[rSCAN] ordered Hf0.5Ti0.5VO4 in Pm, No. 6 (remark: doubtful: it includes the strain energy of another functional's geometry): energy of mixing from TiVO4 and HfVO4 in the Pmc21 structure = -0.746 meV/atom